## the aqueous cleavage of the Si-Si bond of SiH2F-SiH3 (a cluster model of silicon) by F⁻, 3 further explicit waters, etchant at 1 mol/L, associative path
r2SCAN-D4/SMD//B3LYP-D4 results
remark: this method missed its lab check; no saddle was found, so a constrained structure stands in for it
Gibbs energy of the third transition state relative to the separated reactants (Si-O forms, 25 °C): 62.4 kJ/mol

## the aqueous cleavage of the Si-O bond of Si(OSiH3)F2-OSiH3 (a cluster model of SiO2) by HF2⁻, 2 further explicit waters, etchant at 1 mol/L, associative path
r2SCAN-D4/SMD//B3LYP-D4 results
remark: this method missed its lab check; in ωB97M-V/SMD it lies below a neighboring minimum, so is no barrier from that side
Gibbs energy of the third transition state relative to the separated reactants (H transfer, 25 °C): 5.5 kJ/mol

## the aqueous oxidation of the Ge-Si bond of Ge(OH)3-SiH3 (a cluster model of SiGe) by HO2⁻, 3 further explicit waters, etchant at 1 mol/L, multistep oxidation
PBE0-D3(BJ)/SMD//B3LYP-D4 results
remark: this method missed its lab check
Gibbs energy of the third transition state relative to the separated reactants (Ge-O forms and O-O breaks, 25 °C): 4.6 kJ/mol

## the aqueous cleavage of the Ge-O bond of Ge(OH)F2-OSiH3 (a cluster model of SiGe's oxide) by H3PO4, 3 further explicit waters, etchant at 1 mol/L, associative path
ωB97M-V/SMD//B3LYP-D4 results
remark: this method missed its lab check; in ωB97M-V/SMD it lies below a neighboring minimum, so is no barrier from that side
Gibbs energy of the third transition state relative to the separated reactants (H transfer, 25 °C): -13.3 kJ/mol
Gibbs energy of the fourth transition state relative to the separated reactants (H transfer, 25 °C): -0.5 kJ/mol